m-HfO2, Cu_Hf defect, net spin 1 μB at charge 0 and 2 μB at charge -1, in a metastable form at charge 0 by DFT-HSE06 (remark: the same atoms are lower as another defect; may be a broken-symmetry spin state; the spin is unsure; such energies were too low in their lab check) -> vertical transition energy for radiative electron capture, initial charge state 0 3.90 eV